Computed values

Calculations on a near-interface H interstitial at HfO2 on GaN(0001) (1.1 Å into the amorphous HfO2 from interface 1, the Ga face, (0001), of GaN against HfO2, bonded to 1 O at charge +1, bonded to 1 Ga + 1 Hf at charge -1, Fermi level at the VBM of GaN, against H2 molecules) with HSE06 (remark: one site in one model; its depth differs with its charge; not checked against measurements) yield a formation energy (charge -1) of 3.97 eV.
Calculations on interstitial Au in stibnite Sb2S3 (space group Pnma) (with the pure elements as reservoirs) with rev-vdW-DF2 with HSE06 band edges (remark: a lower state may be missing; not checked against measurements) yield a formation energy with Fermi level in mid gap of 0.86 eV and a most stable charge with Fermi level in mid gap of 1 e.
Calculations on a substitutional B impurity at the O site in rhombohedral perovskite lanthanum aluminate with DD-RSH-CAM (remark: r2SCAN misplaces the host's 4f levels; an unsure finite-size correction; the host's gap may be too wide) yield a transition level above valence band (+5/+3) of 3.76 eV and a transition level below conduction band (+5/+3) of 2.65 eV.
Calculations on the gas-phase protolysis Co(Me-amd)2 + N2H4 → Co(Me-amd)(NH2NH) + HMe-amd (HMe-amd: N,N'-dimethylacetamidine, Me-amd: N,N'-dimethylacetamidinate) with ωB97X-D3(BJ) yield a H-N distance (new bond in the second product) of 1.00 Å and a H-N Mayer bond order (new bond in the second product) of 0.97.
With r2SCAN, we obtain for a Zn atom (bonded to 4 O; 3.38 Å from the defect) at an O vacancy holding one H (charge -1; as H on metal; the missing O was bonded to 2 In and 1 Zn; nearest metals Zn at 1.9 Å, In at 2.1 Å, In at 2.2 Å, Zn at 2.6 Å and Zn at 2.9 Å) in amorphous In-Zn-O with In:Zn = 1:3 (remark: not checked against measurements; a learned potential made the glass; it may ionize in a larger cell; metals trap two of the electrons, and in HSE06 such forms are almost never as stable as charge +1; without the cell's charged background, about 0.2 eV higher per unit of positive charge; with the core hole its sign may differ) an initial-state Zn 1s binding-energy shift (relative to its element's mean in the defect-free film) of 0.29 eV and an initial-state Zn 1s binding-energy shift (relative to the same atom without the defect) of 0.10 eV.
With HSE06-D3(BJ)//r2SCAN+rVV10, we obtain for the reaction Sn* + 4 F* + 2 N2H4(g) → Sn vacancy + SnF4(N2H4)2(g) at a top Sn atom (originally bonded to 6 F) on (001) SnF4 surface (1.65 nm² slab cell) (remark: not checked against measurements) an overall reaction energy per atom removed of 1.48 eV.
With r2SCAN-D4/SMD//B3LYP-D4 with no outer waters and a literature proton hydration energy, we obtain for the aqueous half-reaction [WO2F4]²⁻ + e⁻ ⇌ [WO2F4]³⁻ (remark: the same calculation in ωB97M-V/SMD missed its lab check; the method's mean absolute error on like measurements is 0.26 V) a standard reduction potential vs SHE of -2.37 V.
Calculations on a surface Ni atom (bonded to 4 Si, and to I of the adsorbate; 0.2 Å above the adsorbate-free surface's top heavy atom; one of 2 alike) beside reacted HfI4 (split into HfI2 (on Ni and Si), I (on Ni) and I (on Si)) on bare NiSi (010) substrate (Pnma axes, b < a, c) (adsorbed at a surface density of 0.89 × 10¹⁴ per cm²) with r2SCAN on r2SCAN+rVV10 geometries (remark: the thin slab distorts; the surface is metastable, as it has a lower form; other products may be lower) yield a Bader charge of Ni (ground state) of -0.43 e and a Bader charge of Ni (with the core hole, counting its charge) of -0.04 e.
With DD-PBE0 on HSE06 geometries, we obtain for a pair made of a substitutional Ga impurity at the Al site and a substitutional Ca impurity at the Al site in aluminum nitride (AlN) (charge +1, spin 1, about C1 symmetry, nucleus: N with 2 Al at 1.90 to 1.93 Å, 1 Ga at 1.95 Å and 1 Ca at 2.22 Å, with the most spin) an isotropic ¹⁴N hyperfine coupling a of 11.8 MHz, an axial ¹⁴N hyperfine coupling b (A∥ = a + 2b) of 18.0 MHz, a quadrupole coupling eQVzz/h of ¹⁴N of 4.89 MHz and a net spin on the atom (in its Voronoi cell) of 0.755 electrons.
With HSE06 on r2SCAN geometries, we obtain for an O atom (bonded to 3 Ga; 2.96 Å from the defect) at an O vacancy (charge 0; the missing O was bonded to 1 In and 2 Ga; nearest metals Ga at 1.8 Å, In at 1.8 Å, Ga at 2.8 Å, Ga at 3.3 Å and Zn at 3.3 Å) in amorphous In-Ga-Zn oxide (In:Ga:Zn = 1:3:2) (remark: such values missed their lab check; a learned potential made the glass) a quadrupole coupling C_Q of ¹⁷O of 5.06 MHz.
With ωB97X-D3(BJ), we obtain for the metathesis reaction HfH2(CH3O)2 + AlH3 → HfH3(CH3O) + AlH2(CH3O) in the gas phase an activation entropy at 298 K and 1 bar (from separated reactants, singlet path) of -174.3 J/(mol K) and a zero-point contribution to the activation enthalpy (from separated reactants, singlet path) of 15.0 kJ/mol.
With rev-vdW-DF2, we obtain for the reaction Pt(CH3)2(CO)2* → Pt(CH3)2(CO)* + CO* on Si-terminated PtSi(011) (axes b < a < c) precovered with 17.7 Pt per nm² (1.58 nm² cell) (remark: this method missed its lab check on clean surfaces' barriers) an energy of the transition state relative to the gas-phase reactant of -2.39 eV.
With HSE06, we obtain for As on Ge's site next to As on Ge's site in diamond-cubic Ge (space group Fd-3m) (in its lowest form at each charge) (remark: the pair may not be bound) a change in formation energy at a hydrostatic volume change of -1.5% (charge +2, Fermi level at the valence band top) of 40 meV, a change in formation energy at a hydrostatic volume change of +1.5% (charge +2, Fermi level at the valence band top) of -39 meV, a change in formation energy at -2% biaxial strain in the (001) plane in the most favourable orientation (charge +2, Fermi level at the valence band top) of 264 meV, a change in formation energy at +2% biaxial strain in the (001) plane in the most favourable orientation (charge +2, Fermi level at the valence band top) of 281 meV, a change in formation energy at -1% strain under uniaxial stress along [110] in the most favourable orientation (charge +2, Fermi level at the valence band top) of 152 meV and a change in formation energy at +1% strain under uniaxial stress along [110] in the most favourable orientation (charge +2, Fermi level at the valence band top) of 69 meV.
With r2SCAN+rVV10, we obtain for a shorted capacitor of polar (Pca21) Hf0.5Zr0.5O2 (001) between Ti-ended TiN(111) electrodes (8 cation planes thick, ordered alloy, rock-salt TiN strained to fit the film, single domain, polarization counted from cubic fluorite, with Al in place of all the outermost cations and 1/2 O removed for each outermost cation at its top interface, polarized away from the top interface, planes counted from the interface that the polarization points away from) (remark: not checked against measurements; the film became distorted at an interface) a density of states at the Fermi level in cation plane 1 of 0.014 per eV per cation, a density of states at the Fermi level in cation plane 2 of 0.0060 per eV per cation, a density of states at the Fermi level in cation plane 3 of 0.00075 per eV per cation, a density of states at the Fermi level in cation plane 4 of 0.00010 per eV per cation, a density of states at the Fermi level in cation plane 5 of 0.00055 per eV per cation and a density of states at the Fermi level in cation plane 6 of 0.0087 per eV per cation.
With r2SCAN, we obtain for N on C's site next to a vacancy of Si in 4H-SiC (space group P63mc) (on the hexagonal site of C and the quasi-cubic site of Si, net spin 1 μB at charge 0 and 2 μB at charge -1) (remark: may be a broken-symmetry spin state; such energies were too low in their lab check) a vertical emission energy if radiative (electron capture at charge 0) of 1.33 eV, a vertical photoionization energy (electron release from charge -1) of 1.82 eV, a vertical emission energy if radiative (hole capture at charge -1) of 0.79 eV and a vertical photoionization energy (hole release from charge 0) of 1.28 eV.
Calculations on the gas-phase dissociative electron attachment e⁻ + SiCl3(hfac) → SiCl2(hfac)⁻ + Cl (hfac: hexafluoroacetylacetonato) with r2SCAN-D4//ωB97X-D3(BJ) (remark: not checked against measurements) yield a thermochemical threshold energy at 0 K of 0.18 eV.
With r2SCAN+rVV10, we obtain for the reaction Si-O + NH3 → Si-NH2 + H-O of one molecule with one Si-O bond in borosilicate glass with four B to 15 Si (modelled as Si30B8O72) (at one 1.61 Å bond picked as typical, with the attacked Si bonded to 4 O, and the leaving O to 2 Si at an angle of 148° to the bond, before the molecule comes) (remark: the glass is a bond-switching model) a Bader charge of the attacked Si of 3.28 e and a Bader charge of the leaving O of -1.64 e.
Calculations on a loss peak (mostly the O-H stretch of OH bonded to two Ir) in the infrared difference spectrum (after less before, reacting groups only, field normal to the surface, 20 cm-1 line width) of the step OH* → O* + H* (earlier: OH is adsorbed alone) on bare Ir(111) (1.0 nm² cell) with r2SCAN+rVV10 (remark: such values missed their lab check in r2SCAN+rVV10; the product may have lower forms) yield a harmonic wavenumber of 3641 cm-1.
With r2SCAN+rVV10, we obtain for zb-ZnO (F-43m) (110) free-standing film of 10 cation layers (indexed with a = 4.5 Å, b = 4.5 Å, c = 4.5 Å, (2×2) slab, each surface with 3 adsorbed H2O per 58 Å²) (remark: not checked against measurements; sensitive to the arrangement of H; the k-mesh can miss a band edge) an electron affinity (from the bulk band edge, mean of both faces) of 3.73 eV.
With harmonic transition-state theory on r2SCAN+rVV10//rev-vdW-DF2, we obtain for the dissociation of adsorbed SiHCl3 into adsorbed SiHCl2 and adsorbed Cl on the Si-terminated (011) surface of IrSi (b < a < c setting) precovered with 19.1 Ir per nm² (slab cell with a surface area of 1.57 nm²) (remark: the same calculation in rev-vdW-DF2 missed its lab check on clean surfaces' barriers; an adsorbed state may be short-lived; the surface itself rearranges; the saddle is mainly another motion than the bond's breaking) a log10 of the backward rate constant in s⁻¹ (300 °C, per site at unit coverages) of -2.7.
With r2SCAN+rVV10, we obtain for CO adsorbed on zinc-blende ZnS(110), with one H2S for each top Zn, a third of them split into SH and H (coverage 0.82 per nm², intact) (remark: the surface is metastable, as it has a lower form) a shortest nonbonded distance from adsorbate C to surface S of 3.49 Å and a largest change in C-O bond length on adsorption of 0.000 Å.
With r2SCAN+rVV10//rev-vdW-DF2, we obtain for SiCl4 on δ-Ni2Si(100) in the b < a < c setting, Ni-terminated, precovered with CH2CHCH2 (2.9 nm⁻²) (slab cell with a surface area of 1.05 nm²) (remark: the same calculation in rev-vdW-DF2 missed its lab check on clean surfaces; it binds differently on the clean surface) a change in adsorption energy from the clean surface (positive if weaker) of 0.63 eV.
With PBE0-D3(BJ)/SMD//B3LYP-D4 with 12 explicit outer waters, we obtain for the addition of one electron and one H⁺ to [TiOCl(H2O)4]⁺ to give [TiCl(OH)(H2O)4]⁺ in aqueous solution (remark: the method's mean absolute error on like measurements is 0.19 V) a standard reduction potential vs SHE of 0.00 V.
Calculations on a Zr atom (in C7H12NOZr; bonded to O, N and 5 C, and to 2 O of the surface) of the adsorbed product of the step O-Zr(C5H5)(NMe2)2* + H2O → O-Zr(C5H5)(NMe2)(OH)* + HNMe2 (earlier: ZrCp(NMe2)3 binds at O-H and loses NMe2 as HNMe2) on amorphous InGaZnO4 surface with OH at an areal density of 6.9 nm⁻² (adsorbed at a surface density of 0.86 × 10¹⁴ per cm²) with r2SCAN ΔSCF on r2SCAN+rVV10 geometries (remark: its lab check passed, but had no case like this; one small patch, and a learned potential made the glass; the surface is metastable, as it has a lower form; its calibration, in a metal, may not carry over; the product may have lower forms; less sure for a transition metal in a compound) yield a core-level Zr 3d5/2 binding energy (from the vacuum level of the adsorbate-free surface, calibrated to one measured line) of 185.98 eV.
With rev-vdW-DF2, we obtain for the band of the O-H stretch of weakly hydrogen-bonded OH bonded to Si (the higher in wavenumber of 2 such; 3 modes per cell) at the reacting site before the step O-H* + Hf(OMe)4 → O-Hf(OMe)3* + MeOH on α-cristobalite SiO2(101) surface with 4.9 single silanol groups per nm² (1.6 nm² per periodic cell) a mean length of the stretching bonds of 0.976 Å.
Calculations on a pair made of an O vacancy defect and a substitutional Al impurity at the Zr site in ordered Hf0.5Zr0.5O2 (space group Pc) (polar orthorhombic phase, Hf and Zr in alternate (001) planes, charge 0, spin 1/2, on the O site with 2 Hf and 2 Zr at a mean 2.19 Å, about C1 symmetry, nucleus: O with 2 Hf at 2.04 to 2.17 Å and 1 Zr at 2.11 Å, 3.5 Å from the atom with the most spin) with r2SCAN on HSE06 geometries yield a quadrupole coupling eQVzz/h of ¹⁷O of 1.61 MHz and a net spin on the atom (in its Voronoi cell) of 0.025 electrons.
Calculations on gaseous CHF2OCH3 (name: difluoromethyl methyl ether) with G0W0@ωB97X-D3(BJ)//ωB97X-D3(BJ) (remark: not checked against measurements) yield a binding energy of occupied level 12 (counted from the highest, with levels of like energy grouped) of 22.2 eV, a binding energy of occupied level 13 (counted from the highest, with levels of like energy grouped) of 24.8 eV, a binding energy of occupied level 14 (counted from the highest, with levels of like energy grouped) of 33.3 eV, a binding energy of occupied level 15 (counted from the highest, with levels of like energy grouped) of 37.6 eV and a binding energy of occupied level 16 (counted from the highest, with levels of like energy grouped) of 39.6 eV.
With PW6B95-D3(BJ)//ωB97X-D3(BJ), we obtain for the gas-phase oxidative addition IrCp + HCl → IrHCpCl (remark: the same calculation in ωB97M-V missed its lab check on transition metals' reaction enthalpies; strong spin-orbit coupling is left out) a reaction enthalpy at 298 K of -340.8 kJ/mol.
With r2SCAN, we obtain for an O atom (bonded to 1 Ga and 3 Zn; 3.84 Å from the defect) at interstitial H (charge +1; as a hydroxyl; nearest metals Zn at 2.6 Å, Ga at 2.8 Å, In at 2.8 Å, In at 2.8 Å and Ga at 2.9 Å) in amorphous phase of In-Ga-Zn-O with 2:1:3 cation stoichiometry (remark: not checked against measurements; a learned potential made the glass; includes a lasting rearrangement of the glass; without the cell's charged background, about 0.2 eV higher per unit of positive charge; with the core hole its sign may differ) an initial-state O 1s binding-energy shift (relative to its element's mean in the defect-free film) of 0.30 eV and an initial-state O 1s binding-energy shift (relative to the same atom without the defect) of 0.17 eV.
With RPBE//r2SCAN+rVV10, we obtain for the reaction N-H* + LaCp3 → N-La(C5H5)2* + CpH (first ligand exchange) on β-Si3N4(0001) terminated with 6.0 NH2 and 6.0 NH groups per nm² (A_cell = 1.50 nm²) (remark: r2SCAN+rVV10 missed its lab check on barriers) an activation barrier (from the adsorbed state) of 1.89 eV, a transition-state energy (relative to the separated reactants) of 2.40 eV, a reverse barrier (from the adsorbed products) of 0.40 eV and an overall barrier (largest rise from any state to a later one, desorption included) of 2.40 eV.
Calculations on a pair made of a substitutional Ta impurity at the Hf site and a substitutional Sr impurity at the Hf site in polar orthorhombic hafnium oxide (space group Pca21) (charge 0, spin 1/2, about C1 symmetry, nucleus: Hf with 7 O at 2.02 to 2.25 Å, 2.08 Å from the atom with the most spin) with HSE06 (remark: this charge is never the stable one; the electron may be partly the host's own; the isotropic part lacks core polarization) yield a principal ¹⁷⁷Hf hyperfine value (smallest in size) of -24.1 MHz, a principal ¹⁷⁷Hf hyperfine value (middle in size) of -25.7 MHz and a principal ¹⁷⁷Hf hyperfine value (largest in size) of -27.4 MHz.
Calculations on the reaction CH* → C* + H* on Si/Ti-terminated Ti5Si3(0001) with rev-vdW-DF2 (remark: the program warned about an electronic state) yield a C-H distance in the transition state (breaking bond) of 1.59 Å, a magnitude of the transition state's imaginary frequency (rigid slab) of 1014 cm-1, a net Bader charge on the adsorbate in the transition state of -1.85 e and a zero-point correction to the forward barrier of -0.08 eV.